When gallium titanium tin chloride (GaTiSnCl6) [C2] is calculated with r2SCAN+U+rVV10, the formation energy per atom is -1.34 eV atom⁻¹.